Crystal  Case  Theory  Length of the breaking C-H bond in the transition state [Å]  TS imaginary mode frequency with a frozen slab (absolute value) [cm⁻¹]  Total net Bader charge of the adsorbed species in the TS geometry [e]  ZPVE correction to the forward barrier height [eV]
reaction Ru(acac)2(CO)2* → Ru(CH3C(O)CHC(CH2)O)(acac)(CO)2* + H* on Ru(0001) precovered with 1.9 acac per nm²  1.59 nm² cell, acac: acetylacetonate  rev-vdW-DF2  1.44  898  -1.11  -0.11